compound, space group, functional, result
Sn3Bi2 intermetallic, Immm, r2SCAN+rVV10, field gradient Vzz (Bi) -26.9 ×10²¹ V/m²; field gradient's asymmetry (Bi) 0.77; quadrupole coupling size (Bi) 275 MHz; highest NQR line (Bi) 43.5 MHz
yttrium aluminum phosphide Y4Al2P, C2/m, r²SCAN, field gradient Vzz (Al) -0.91 ×10²¹ V/m²; field gradient's asymmetry (Al) 0.57; quadrupole coupling size (Al) 3.22 MHz; highest NQR line (Al) 0.915 MHz; field gradient Vzz (P) 1.46 ×10²¹ V/m²; field gradient's asymmetry (P) 0.28
cesium gallium fluoride Cs3Ga2F9, P6_3/mmc, r²SCAN, field gradient Vzz (Ga) 2.84 ×10²¹ V/m²; field gradient's asymmetry (Ga) 0.00; quadrupole coupling size (Ga) 11.7 MHz; highest NQR line (Ga) 5.87 MHz
MnNiPdAl, I-4m2, r²SCAN, field gradient Vzz (Al) 0.03 ×10²¹ V/m²
C6H18O8P2Zn, C2/c, r2SCAN+rVV10, field gradient Vzz (Zn) -1.66 ×10²¹ V/m²; field gradient's asymmetry (Zn) 0.18; quadrupole coupling size (Zn) 4.89 MHz; highest NQR line (Zn) 1.46 MHz; field gradient Vzz (P) -4.07 ×10²¹ V/m²; field gradient's asymmetry (P) 0.80
Rb5PTe, P4/mmm, r2SCAN+rVV10, field gradient Vzz (P) 1.82 ×10²¹ V/m²; field gradient's asymmetry (P) 0.00; field gradient Vzz (Te) -4.26 ×10²¹ V/m²; field gradient's asymmetry (Te) 0.00
VW3Cr4 intermetallic, P4/mmm, r²SCAN, field gradient Vzz (V) -0.76 ×10²¹ V/m²; field gradient's asymmetry (V) 0.00; quadrupole coupling size (V) 0.962 MHz; highest NQR line (V) 0.206 MHz
calcium iridium cadmium nitride Ca2IrCdN, P4/mmm, r²SCAN, field gradient Vzz (N) -3.24 ×10²¹ V/m²; field gradient's asymmetry (N) 0.00; quadrupole coupling size (N) 1.60 MHz; highest NQR line (N) 1.20 MHz
UZr2Se6, P-31m, r2SCAN+rVV10, field gradient Vzz (Zr) -0.40 ×10²¹ V/m²; field gradient's asymmetry (Zr) 0.77; quadrupole coupling size (Zr) 1.70 MHz; highest NQR line (Zr) 0.468 MHz; field gradient Vzz (Se) -3.15 ×10²¹ V/m²; field gradient's asymmetry (Se) 0.03
molybdenum chromium gallium carbide MoCrGaC, P6_3mc, r²SCAN, field gradient Vzz (C) 0.16 ×10²¹ V/m²; field gradient's asymmetry (C) 0.00
InCr5S8, P1, r²SCAN, field gradient Vzz (In) 4.56 ×10²¹ V/m²; field gradient's asymmetry (In) 0.55; quadrupole coupling size (In) 85.1 MHz; highest NQR line (In) 13.8 MHz
radium silver americium sulfide RaAgAmS3, C2/m, r2SCAN+rVV10, field gradient Vzz (Ag) -4.80 ×10²¹ V/m²; field gradient's asymmetry (Ag) 0.34; field gradient Vzz (Ra) 7.30 ×10²¹ V/m²; field gradient's asymmetry (Ra) 0.80
CdGa4As4Se, R3m, r²SCAN, field gradient Vzz (Cd) -9.91 ×10²¹ V/m²; field gradient's asymmetry (Cd) 0.00; field gradient Vzz (Se) 17.1 ×10²¹ V/m²; field gradient's asymmetry (Se) 0.00
Ac2NHTe, I-4m2, r²SCAN, field gradient Vzz (Ac) -36.2 ×10²¹ V/m²; field gradient's asymmetry (Ac) 0.32; field gradient Vzz (N) -0.41 ×10²¹ V/m²; field gradient's asymmetry (N) 0.00; quadrupole coupling size (N) 0.205 MHz; highest NQR line (N) 0.153 MHz
Pd5PtGa2 intermetallic, Pbam, r²SCAN, field gradient Vzz (Ga) 0.32 ×10²¹ V/m²; field gradient's asymmetry (Ga) 0.10; quadrupole coupling size (Ga) 1.32 MHz; highest NQR line (Ga) 0.663 MHz
FrP3O8, P-3, r²SCAN, field gradient Vzz (Fr) -2.71 ×10²¹ V/m²; field gradient's asymmetry (Fr) 0.00
RbBBr3, Pnnm, r2SCAN+rVV10, field gradient Vzz (Rb) 1.16 ×10²¹ V/m²; field gradient's asymmetry (Rb) 0.63; quadrupole coupling size (Rb) 3.75 MHz; highest NQR line (Rb) 2.00 MHz; field gradient Vzz (B) -2.36 ×10²¹ V/m²; field gradient's asymmetry (B) 0.01
yttrium silver uranium sulfide YAgUS4, Imma, r2SCAN+rVV10, field gradient Vzz (Ag) -1.13 ×10²¹ V/m²; field gradient's asymmetry (Ag) 0.87; field gradient Vzz (Y) 1.60 ×10²¹ V/m²; field gradient's asymmetry (Y) 0.49
Ta4Cu2N, Fd-3m, r²SCAN, field gradient Vzz (Cu) 1.18 ×10²¹ V/m²; field gradient's asymmetry (Cu) 0.00; quadrupole coupling size (Cu) 6.25 MHz; highest NQR line (Cu) 3.13 MHz; field gradient Vzz (N) -0.20 ×10²¹ V/m²; field gradient's asymmetry (N) 0.00
Y6PtTe3S2, C2/m, r2SCAN+rVV10, field gradient Vzz (S) -0.18 ×10²¹ V/m²; field gradient's asymmetry (S) 0.29; quadrupole coupling size (S) 0.295 MHz; highest NQR line (S) 0.150 MHz
potassium calcium neptunium oxide K3CaNp2O9, P3m1, r2SCAN+U, field gradient Vzz (Ca) -0.35 ×10²¹ V/m²; field gradient's asymmetry (Ca) 0.00; quadrupole coupling size (Ca) 0.343 MHz; highest NQR line (Ca) 0.074 MHz
MnAuZn2 intermetallic, I4/mmm, r²SCAN, field gradient Vzz (Mn) 3.25 ×10²¹ V/m²; field gradient's asymmetry (Mn) 0.00; quadrupole coupling size (Mn) 25.9 MHz; highest NQR line (Mn) 7.78 MHz; field gradient Vzz (Zn) -0.20 ×10²¹ V/m²; field gradient's asymmetry (Zn) 0.00
Zr3Fe3GaGe2, P-62m, r²SCAN, field gradient Vzz (Ga) 0.35 ×10²¹ V/m²; field gradient's asymmetry (Ga) 0.87; quadrupole coupling size (Ga) 1.45 MHz; highest NQR line (Ga) 0.810 MHz; field gradient Vzz (Ge) -1.99 ×10²¹ V/m²; field gradient's asymmetry (Ge) 0.82
D022 VAl3, -, r²SCAN, field gradient Vzz (V) -4.37 ×10²¹ V/m²; field gradient's asymmetry (V) 0.00; quadrupole coupling size (V) 5.49 MHz; highest NQR line (V) 1.18 MHz
TiNiPd3, C2/m, r²SCAN, field gradient Vzz (Ti) 1.43 ×10²¹ V/m²; field gradient's asymmetry (Ti) 0.93; quadrupole coupling size (Ti) 8.53 MHz; highest NQR line (Ti) 1.66 MHz; field gradient Vzz (Ni) 3.11 ×10²¹ V/m²; field gradient's asymmetry (Ni) 0.50
Tl2BaTiS4, Pmn21, r2SCAN+rVV10, field gradient Vzz (Tl) -16.4 ×10²¹ V/m²; field gradient's asymmetry (Tl) 0.52; field gradient Vzz (Ba) 8.14 ×10²¹ V/m²; field gradient's asymmetry (Ba) 0.63; quadrupole coupling size (Ba) 46.5 MHz; highest NQR line (Ba) 24.7 MHz
CsAlP2Se7, C2, r2SCAN+rVV10, field gradient Vzz (Cs) 6.85 ×10²¹ V/m²; field gradient's asymmetry (Cs) 0.62; quadrupole coupling size (Cs) 0.568 MHz; highest NQR line (Cs) 0.117 MHz; field gradient Vzz (Al) -0.59 ×10²¹ V/m²; field gradient's asymmetry (Al) 0.26
Rh2PdZn4, I4/mmm, r²SCAN, field gradient Vzz (Rh) -4.74 ×10²¹ V/m²; field gradient's asymmetry (Rh) 0.67; field gradient Vzz (Pd) 7.55 ×10²¹ V/m²; field gradient's asymmetry (Pd) 0.00; quadrupole coupling size (Pd) 120 MHz; highest NQR line (Pd) 36.1 MHz
YAsSe, I4/mmm, r²SCAN, field gradient Vzz (Se) -3.86 ×10²¹ V/m²; field gradient's asymmetry (Se) 0.00
nickel scandium titanium oxide NiSc2TiO6, R3, r2SCAN+U, field gradient Vzz (Ni) -0.034 ×10²¹ V/m²; field gradient's asymmetry (Ni) 0.00; quadrupole coupling size (Ni) 0.134 MHz; highest NQR line (Ni) 0.067 MHz; field gradient Vzz (Ti) 1.42 ×10²¹ V/m²; field gradient's asymmetry (Ti) 0.00
Rb2Ag2BaCl6, C2/m, r2SCAN+rVV10, field gradient Vzz (Ba) -8.41 ×10²¹ V/m²; field gradient's asymmetry (Ba) 0.46; quadrupole coupling size (Ba) 48.0 MHz; highest NQR line (Ba) 24.8 MHz
SrCu5Au7, Imm2, r²SCAN, field gradient Vzz (Sr) -0.51 ×10²¹ V/m²; field gradient's asymmetry (Sr) 0.30; quadrupole coupling size (Sr) 3.78 MHz; highest NQR line (Sr) 0.625 MHz